DFT results

Within r2SCAN, RaPtH3 [C2/c, No. 15] is found to have a bandgap calculated with spin–orbit coupling (SOC) of 0.00 eV.